First-principles data

Compound, Case, Functional, Remark, C_Q (e²qQ/h) of ⁶⁷Zn [MHz], Electric field gradient asymmetry parameter
amorphous indium gallium zinc oxide with an atomic ratio of In:Ga:Zn = 1:3:2, "Zn atom (bonded to 4 O; 2.50 Å from the defect) at interstitial H (charge +1; as a hydroxyl; nearest metals Zn at 2.4 Å, Zn at 2.5 Å, In at 2.6 Å, Zn at 2.7 Å and Zn at 3.0 Å)", r²SCAN, such values missed their lab check; a learned potential made the glass, -20.6, 0.84
a-GaZnO (Ga:Zn = 1:5), "Zn atom (bonded to 4 O; 3.31 Å from the defect) at interstitial H (charge -1; as H on metal; nearest metals Zn at 1.6 Å, Zn at 2.7 Å, Zn at 2.8 Å, Zn at 3.0 Å and Zn at 3.2 Å)", r²SCAN, such values missed their lab check; a learned potential made the glass; usually not the lowest form at this charge; includes a lasting rearrangement of the glass, -21.2, 0.24